{"compound": "W₂MoTe₂Se₄", "space_group": "P3m1, #156", "method": "r2SCAN+rVV10 shifted to the HSE06 gap", "long-wavelength limit of the optical refractive index n∞": 3.62, "ε_inf": 13.1, "refractive index at 589 nm": 4.32, "birefringence in the long-wavelength limit": 0.805, "birefringence at 589 nm": 1.254, "E_onset (direct absorption, α = 1/μm) [eV]": 1.50}
{"compound": "Ta₂Mn₃Sn", "space_group": "P6₃/mmc, #194", "method": "DFT (r2SCAN)", "DOS at the Fermi level [per eV per atom]": 0.55}